DFT results

Task: estimate the PBEsol on HSE06 geometries result for Co(i) in monoclinic HfO2 in P21/c (charge 0, spin 1/2, about C1 symmetry, nucleus: Co with 4 O at 1.92 to 2.16 Å and 5 Hf at 2.60 to 2.75 Å, part of the defect and with the most spin) (remark: not checked against measurements).
Answer: cobalt-59 electric quadrupole coupling constant eQV_zz/h 125 MHz

Q: What does DD-PBE0 on HSE06 geometries give for Co(Zn) in wurtzite ZnO (charge +1, spin 2, about Cs symmetry, nucleus: Co with 4 O at 1.86 to 1.89 Å, part of the defect and with the most spin) (remark: not checked against measurements)?
A: The cobalt-59 electric quadrupole coupling constant eQV_zz/h is 214 MHz.